Simulation summary

rhombohedral LaSrNO in #160 / PBEsol / theoretical Eg: 1.49 eV
rhombohedral NbVSe4 (niobium vanadium selenide) in #160, SL with (m, n) = (1, 1) / HSE06+D3(BJ) / theoretical Eg: 0.00 eV
SnGeSe4 in I-4, 1 + 1 superlattice / WC / theoretical Eg: 1.37 eV
rhombohedral Nb-Ti-Mo compound Nb3Ti2Mo2 in #166 / PBEsol / theoretical Eg: 0.00 eV
orthorhombic Cu2BeSiSe4 in #38 / rMS-RPBEl / theoretical Eg: 0.00 eV
tetragonal Fe-Co-Ni-W compound Fe2CoNi4W in #123, SL with (m, n) = (1, 1) / WC / theoretical Eg: 0.00 eV
tetragonal ordered TiMoGe0.5Si0.5 in #99 / LDA / theoretical Eg: 0.00 eV
tetragonal PrTiGe (praseodymium titanium germanide) in #129 / r²SCAN+SOC / theoretical Eg: 0.00 eV